Crystal & Case & Method & Remark & Result \\
\hline
adlayer of acac on Al-terminated RuAl(100) & 1.07 nm² cell, acac: acetylacetonate & optB88-vdW//rev-vdW-DF2 & not checked against measurements; a forced packing, past saturation & adsorbate formation energy, averaged over all adsorbates at 5.6/nm², with respect to CH$_{4}$(g), H$_{2}$O(g) and H$_{2}$(g) 3.89 eV \\
Al(CH$_{3}$) adlayer on the Pt(111) surface & simulation cell of 1.29 nm² in the surface plane & RPBE//rev-vdW-DF2 & not checked against measurements & integral formation energy per adsorbate at 9.3 nm⁻², Al(s)/CH$_{4}$(g)/H$_{2}$(g) references -0.76 eV; integral formation energy per adsorbate at 10.1 nm⁻², Al(s)/CH$_{4}$(g)/H$_{2}$(g) references -0.56 eV \\